Computed values

BaAuO2 (C2/m) by PBEsol -> long-wavelength refractive index (mean over directions) 2.462
Sr3SSe2 (Immm) by PBEsol -> long-wavelength refractive index (mean over directions) 2.288
Al7P5As2 (R3m) by PBEsol -> long-wavelength refractive index (mean over directions) 2.937, birefringence (extraordinary less ordinary index) -0.002
ZnSe (P42/mnm) by PBEsol -> long-wavelength refractive index (mean over directions) 2.628, birefringence (extraordinary less ordinary index) 0.008 [expt.: ZnSe (F-43m): refractive index 2.4 (at 2500 nm)]
Li2SrS2 (P-3m1) by PBEsol -> long-wavelength refractive index (mean over directions) 2.108, birefringence (extraordinary less ordinary index) -0.008
Li4CaN2 (I41/amd) by PBEsol -> long-wavelength refractive index (mean over directions) 2.473
Li2ZnSnS4 (I-42m) by PBEsol -> long-wavelength refractive index (mean over directions) 2.300
Cu2AlBSe4 (I-4) by PBEsol -> long-wavelength refractive index (mean over directions) 3.020
CdAlPSe (R3m) by PBEsol -> long-wavelength refractive index (mean over directions) 2.832
CaAl2S4 (I422) by PBEsol -> long-wavelength refractive index (mean over directions) 2.297, birefringence (extraordinary less ordinary index) 0.131
CdZn3S3Se (R3m) by PBEsol -> long-wavelength refractive index (mean over directions) 2.554
NaLiMgS2 (P3m1) by PBEsol -> long-wavelength refractive index (mean over directions) 2.011, birefringence (extraordinary less ordinary index) 0.007
SrBaF4 (R-3m) by PBEsol -> long-wavelength refractive index (mean over directions) 1.535, birefringence (extraordinary less ordinary index) 0.001
KAlSe2 (R-3m) by PBEsol -> long-wavelength refractive index (mean over directions) 2.469, birefringence (extraordinary less ordinary index) -0.322
MgZn2Se3 (P-4m2) by PBEsol -> long-wavelength refractive index (mean over directions) 2.528
Ca2SSe (R-3m) by PBEsol -> long-wavelength refractive index (mean over directions) 2.355, birefringence (extraordinary less ordinary index) -0.006
BeCdSe2 (I-42d) by PBEsol -> long-wavelength refractive index (mean over directions) 2.643
LiAlS2 (lithium aluminum disulfide) (P3m1) by PBEsol -> long-wavelength refractive index (mean over directions) 2.309, birefringence (extraordinary less ordinary index) -0.279
CsLuO2 (R-3m) by PBEsol -> long-wavelength refractive index (mean over directions) 2.075, birefringence (extraordinary less ordinary index) -0.057
MgY2HfO6 (R-3) by PBEsol -> long-wavelength refractive index (mean over directions) 2.058, birefringence (extraordinary less ordinary index) -0.225
Mg4Zn4S5Se3 (R3m) by PBEsol -> long-wavelength refractive index (mean over directions) 2.324
ordered Sn0.25Ge0.5Si0.25O2 (C2/m) by PBEsol -> long-wavelength refractive index (mean over directions) 2.056
ScInAlN3 (P3m1) by PBEsol -> long-wavelength refractive index (mean over directions) 2.866, birefringence (extraordinary less ordinary index) -0.005
ordered AlAs0.2Sb0.8 (I-4) by PBEsol -> long-wavelength refractive index (mean over directions) 3.413